Simulation summary

reaction Al(C2H5)* + H* → Al* + C2H6* on Al-terminated γ-TiAl(110) / rev-vdW-DF2 (remark: this method puts whole depositions too far uphill) / reaction energy with each species adsorbed separately: 0.89 eV
F on O's site in amorphous In-Ga oxide (In:Ga = 3:1), at an O site originally bonded to Ga at 1.97 Å, In at 2.12 Å, In at 2.19 Å, In at 2.32 Å / r²SCAN (remark: a learned potential made the glass; not checked against measurements; one site in one model) / ΔE for filling V_O with ½F₂ (q = +2 → +1, EF = E_CBM, negative if favorable): -3.98 eV
HfF₄ in the amorphous phase, ligand transfer F* + AlCl(CH3)2 → Cl* + AlF(CH3)2, which hands Cl to a top Hf atom (originally bonded to 6 F), 1.39 nm² cell / ωB97M-V//r²SCAN+rVV10 (remark: not checked against measurements; one site of one small amorphous model) / reaction energy at infinite separation of both reactants and products: -0.04 eV / reaction energy from the separated reactants to the adsorbed products, before desorption: -1.53 eV / E_des of the gaseous product: 1.49 eV
4H-SiC, pair made of the carbon vacancy and fluorine on the carbon site (VC–FC), 4H polytype, charge +2, spin 1/2, on the quasi-cubic site of C and the quasi-cubic site of C, about C1 symmetry, nucleus: Si with 2 C at 2.01 to 2.04 Å and 3 Si at 2.35 to 2.65 Å, 2.65 Å from the atom with the most spin / PBEsol on HSE06 geometries (remark: the isotropic part lacks core polarization) / isotropic part of the ²⁹Si hyperfine tensor: 36.0 MHz / b(²⁹Si) (A∥ = a + 2b): -7.95 MHz
non-crystalline InGaZnO₄, O atom (bonded to 2 In and 1 Ga at 1.81 to 2.32 Å), defect-free, quenched sample 5 / HSE06 on r²SCAN geometries (remark: such values missed their lab check; a learned potential made the glass) / oxygen-17 quadrupolar coupling C_Q: -5.01 MHz
amorphous Ta2O5 with 4.7 OH per nm², reaction O-H* + Ru(EtCp)2 → O-Ru(EtCp)* + EtCpH (Ru(EtCp)2 = bis(ethylcyclopentadienyl)ruthenium) at a full inhibitor layer of bis(dimethylamino)dimethylsilane (bound by SiMe2(NMe2)2 + H* → SiC4H12N* + C2H7N; 3.1 per nm²), 1.27 nm² cell, gas at 10 Pa / transition-state theory on HSE06-D3(BJ)//r²SCAN+rVV10 (remark: not checked against measurements; from a constrained structure, not a true saddle; one patch of a glass that a learned potential made; the final products' energy is unknown; the slab has a lower form; with estimated vibrations) / log10 of the site-normalised net rate (s⁻¹) at 150 °C, parallel reactions not considered: -74.7 / log10 of the site-normalised net rate (s⁻¹) at 250 °C, parallel reactions not considered: -60.9 / log10 of the site-normalised net rate (s⁻¹) at 350 °C, parallel reactions not considered: -51.5
amorphous oxide with a metal composition of In:Ga:Zn = 1:1:2, Zn atom (bonded to 4 O at 1.91 to 2.02 Å), defect-free, quenched sample 5 / r²SCAN (remark: such values missed their lab check; a learned potential made the glass) / ⁶⁷Zn quadrupolar coupling constant C_Q: 17.1 MHz / electric field gradient asymmetry parameter: 0.59
the gas-phase dissociative ionization e⁻ + AsHI → AsH + I⁺ + 2 e⁻ / r²SCAN-D4//ωB97X-D3(BJ) (remark: not checked against measurements) / 0 K thermochemical threshold energy: 12.53 eV
reaction Ru(tmm)* + O* → Ru* + CH2C(CH2)CH2O* on Ru(10-15), tmm: trimethylenemethane / harmonic transition-state theory on r²SCAN+rVV10//rev-vdW-DF2 (remark: the same calculation in rev-vdW-DF2 missed its lab check on barriers; only an estimate, as no saddle converged) / log10 of the forward rate coefficient in s⁻¹ per surface site at 200 °C, for unit coverages of the reactants: -13.2 / log10 of the forward rate coefficient in s⁻¹ per surface site at 300 °C, for unit coverages of the reactants: -8.7 / log10 of the forward rate coefficient in s⁻¹ per surface site at 400 °C, for unit coverages of the reactants: -5.5 / log10 of the backward rate constant in site⁻¹ s⁻¹ at 300 °C and unit coverages: 2.9
α-Al₂O₃ (R-3c), gold interstitial (Auᵢ), net spin 0 μB at charge +5 and 1 μB at charge +4 / r²SCAN (remark: the same atoms are lower as another defect; one charge is never the lowest (negative U); an unsure charge correction; one charge would lose its carrier to a band; the carrier changes its orbital on the way; such barriers missed their lab check, and real ones can be far lower) / classical activation energy for hole capture at charge +4, from the CC diagram: 0.62 eV
alpha-quartz SiO₂, lead on the silicon site (PbSi) / DD-RSH-CAM / dNN(Pb–O) at q = +2: 1.96 angstrom / Pb displacement from the ideal lattice site, charge state +2: 1.54 angstrom / dNN(Pb–O) at q = +1: 1.92 angstrom / Pb displacement from the ideal lattice site, charge state +1: 0.68 angstrom / dNN(Pb–O) at q = 0: 1.97 angstrom / Pb displacement from the ideal lattice site, charge state 0: 0.14 angstrom
Sr-doped polar orthorhombic ZrO₂ (Pca2₁) with Sr on 3.12% of cation sites and charge-compensating vacancies on 1.56% of O sites, (001) film at +1% biaxial strain, one quasi-random Zr31SrO63 cell / r²SCAN+rVV10 / cell volume per cation: 34.63 Å3 / mean anion polar displacement (fluorite reference): 0.270 angstrom / half the trace of the in-plane stress tensor (tensile positive): 4.0 GPa
PCl₃ on clean Mo(110), coverage 0.89 per nm², reacted: split into P (on Mo) and 3 × Cl (on Mo), 3 P-Cl bonds opened / r²SCAN+rVV10 / shortest bond from adsorbate P to surface Mo: 2.37 angstrom / shortest bond from adsorbate Cl to surface Mo: 2.46 angstrom
free-standing (110) slab of polar orthorhombic (Pca21) ZrO₂ with 16 cation layers, polar axis c, bare / r²SCAN+rVV10 (remark: not checked against measurements) / mean cation–anion bond length in cation layer 1 (numbered from the surface, average of the two faces): 2.075 angstrom / mean cation–anion bond length in cation layer 2 (numbered from the surface, average of the two faces): 2.143 angstrom / mean cation–anion bond length in cation layer 3 (numbered from the surface, average of the two faces): 2.144 angstrom / mean cation–anion bond length in cation layer 4 (numbered from the surface, average of the two faces): 2.148 angstrom / mean cation–anion bond length in cation layer 5 (numbered from the surface, average of the two faces): 2.148 angstrom / mean cation–anion bond length in cation layer 6 (numbered from the surface, average of the two faces): 2.147 angstrom
bare TiN(100) slab, reaction [C5H7O2]* + Ru(PhEt)(Et-chd) → [C5H7O2]Ru(PhEt)* + Et-chd (Ru(PhEt)(Et-chd) = (1-ethyl-1,4-cyclohexadiene)(ethylbenzene)ruthenium) at a full inhibitor layer of acetylacetone (enol) (bound by Hacac → C5H7O2* + ½ H2; 3.4 per nm²), less one molecule per cell,, 1.78 nm² cell / optB88-vdW//r²SCAN+rVV10 (remark: not checked against measurements; a spectator ligand has slipped on or left its metal) / reaction energy including product desorption, relative to the separated reactants: 1.53 eV
periclase (MgO), oxygen divacancy (VO–VO), charge +1, spin 1/2, about D2h symmetry / r²SCAN on HSE06 geometries / spin population summed over all Mg atoms: 0.80 electrons / spin population summed over all O atoms: 0.20 electrons